First-principles data

GGA-PBEsol predicts that the band of the symmetric Ir-C stretch of CH bonded to two C and Ir (mixed with the skeletal bend at CH bonded to two C and Ir; one mode per cell) at the reacting site after the step O-H* + Ir(EtCp)(cod) → O-Ir(cod)* + EtCpH (cod = 1,5-cyclooctadiene) on α-cristobalite SiO₂(101) slab bearing 4.9 single silanols (≡Si-OH) per square nanometer of surface (1.6 nm² per periodic cell) (remark: such values missed their lab check in r2SCAN+rVV10; another conformer than in r2SCAN+rVV10; the product may have lower forms) has a harmonic frequency ω of 553 1/cm.